First-principles data

With HSE06+D3(BJ), we obtain for zinc-blende AlP a calculated E_g^dir of 4.216 eV. In experiments on it, the smallest direct gap is 3.62 eV.

Calculations on In2Ga3P2As3 (space group Cm) (+1% (010) biaxial strain) with HSE06@PBE yield a calculated E_g^dir of 1.030 eV.

With HSE06, we obtain for trigonal Cs3Sb2Br9 (space group P-3m1) a calculated E_g^dir of 2.593 eV. When it is measured, the optical gap is 2.3 eV (trigonal).

Calculations on Cs2NaAuCl6 (space group I4/mmm) with HSE06@PBE yield a calculated E_g^dir of 2.386 eV.

Calculations on CuPt-ordered Ga2PAs (space group R3m) (+2% (0001) biaxial strain, out-of-plane dimension fixed) with GW (G0W0 from PBE) yield a calculated E_g^dir of 1.467 eV. Experimentally, GaP0.5As0.5 (alloy, F-43m) has a smallest direct gap of 2.04 eV (polycrystal, 1e+17 carriers per cm³, 300 K, electroreflectance).

Calculations on YScGaN3 (space group I4mm) (in the unit cell of YScAlN3) with LDA yield a calculated E_g^dir of 0.436 eV.

With revTPSS, we obtain for HfGeO4 (space group P-421m) (+2.4% (001) biaxial strain, out-of-plane dimension fixed) a calculated E_g^dir of 2.083 eV.

With HSE06@PBE, we obtain for InGaO2 (space group R3m) a calculated E_g^dir of 0.589 eV.